Computed values

the gas-phase dissociative ionization e⁻ + n-Si4H10 → Si2H5⁺ + Si2H5 + 2 e⁻ (parent molecule: tetrasilane) was studied in PBE0-D3(BJ)//ωB97X-D3(BJ) (remark: not checked against measurements), where its thermochemical threshold energy at 0 K equals 10.81 eV. Within B2GP-PLYP-D3(BJ)//ωB97X-D3(BJ), the reaction SnH2(NH3)(g) + e⁻ → SnH(NH3)⁺(g) + H(g) + 2e⁻ (remark: not checked against measurements) is found to have a thermochemical threshold energy at 0 K of 8.72 eV. the gas-phase dissociative electron attachment e⁻ + Mg(NEtMe)(OH) → Mg(NEtMe) + OH⁻ was studied in CCSD(T)//ωB97X-D3(BJ) (remark: not checked against measurements), where its thermochemical threshold energy at 0 K equals 3.01 eV. Within B2GP-PLYP-D3(BJ)//ωB97X-D3(BJ), the dissociative attachment of a free electron to SOF (gas phase, products SF⁻ and O) (remark: not checked against measurements) is found to have a thermochemical threshold energy at 0 K of 3.12 eV. Within B2GP-PLYP-D3(BJ)//ωB97X-D3(BJ), dissociative attachment (e + SnCl → Sn + Cl⁻, gas phase) (remark: not checked against measurements; an atom's spin-orbit lowering may be too small) is found to have a thermochemical threshold energy at 0 K of 0.35 eV. the gas-phase dissociative electron attachment e⁻ + InMe(iBu) → In(iBu) + CH3⁻ was studied in ωB97M-V//ωB97X-D3(BJ) (remark: not checked against measurements), where its thermochemical threshold energy at 0 K equals 1.13 eV. e + Y(OH)3 → OH + Y(OH)2+ + 2e (dissociative ionization, gas phase) was studied in ωB97M-V//ωB97X-D3(BJ) (remark: not checked against measurements), where its thermochemical threshold energy at 0 K equals 10.93 eV. Within B2GP-PLYP-D3(BJ)//ωB97X-D3(BJ), the gas-phase ion-pair formation e⁻ + Ru(chd)(CO)2 → Ru(CO)2⁻ + chd⁺ + e⁻ (chd: 1,3-cyclohexadiene) (remark: not checked against measurements) is found to have a thermochemical threshold energy at 0 K of 9.54 eV. Within PBE0-D3(BJ)//ωB97X-D3(BJ), the gas-phase DEA channel GaF3(C2H4) + e⁻ → GaF2(C2H4)⁻ (as loosely bound fragments) + F (remark: not checked against measurements) is found to have a thermochemical threshold energy at 0 K of 2.63 eV. the gas-phase ion-pair formation e⁻ + AlMeCl → AlMe⁺ + Cl⁻ + e⁻ was studied in ωB97M-V//ωB97X-D3(BJ) (remark: not checked against measurements), where its thermochemical threshold energy at 0 K equals 7.66 eV. Within r2SCAN-D4//ωB97X-D3(BJ), the gas-phase ion-pair formation e⁻ + SiH3(StBu) → SiH2(StBu)⁺ + H⁻ + e⁻ (remark: not checked against measurements) is found to have a thermochemical threshold energy at 0 K of 9.67 eV. the dissociative attachment of a free electron to SiHFClI (gas phase, products SiFClI⁻ and H) was studied in r2SCAN-D4//ωB97X-D3(BJ) (remark: not checked against measurements), where its thermochemical threshold energy at 0 K equals 0.87 eV. the gas-phase ion-pair dissociation e⁻ + InH2I → InHI⁺ + H⁻ + e⁻ was studied in PBE0-D3(BJ)//ωB97X-D3(BJ) (remark: not checked against measurements), where its thermochemical threshold energy at 0 K equals 9.24 eV. the gas-phase dissociative electron attachment e⁻ + TaCl5(NHMe2) → TaCl4(NHMe2)⁻ + Cl was studied in r2SCAN-D4//ωB97X-D3(BJ) (remark: not checked against measurements), where its thermochemical threshold energy at 0 K equals 2.46 eV. Within r2SCAN-D4//ωB97X-D3(BJ), the gas-phase dissociative electron attachment e⁻ + AlH(NEt2) → AlH⁻ + NEt2 (remark: not checked against measurements) is found to have a thermochemical threshold energy at 0 K of 2.15 eV. the gas-phase dissociative ionization e⁻ + SnCl2(PMe3) → SnCl2⁺ + PMe3 + 2 e⁻ was studied in ωB97M-V//ωB97X-D3(BJ) (remark: not checked against measurements), where its thermochemical threshold energy at 0 K equals 11.01 eV.